HSE06+D3 gives CO2 (space group Pbcn) a calculated smallest direct gap of 8.345 eV. DFT-PBEsol predicts that CsCu2Br3 (space group Cmcm) (remark: without LO-TO splitting) has a highest zone-center phonon of 217 cm⁻¹.